Computed values

amorphous-phase InGaZnO₄, In atom (bonded to 5 O; 3.28 Å from the defect) at interstitial H (charge -1; as a hydroxyl; nearest metals Zn at 2.4 Å, In at 2.6 Å, In at 2.6 Å, Zn at 2.8 Å and In at 3.2 Å) by r²SCAN (remark: not checked against measurements; a learned potential made the glass; it may ionize in a larger cell; metals trap two of the electrons, and in HSE06 such forms are almost never as stable as charge +1; includes a lasting rearrangement of the glass; without the cell's charged background, about 0.2 eV higher per unit of positive charge; with the core hole its sign may differ) → initial-state In 1s binding-energy shift (relative to its element's mean in the defect-free film) 0.30 eV, initial-state In 1s binding-energy shift (relative to the same atom without the defect) -0.21 eV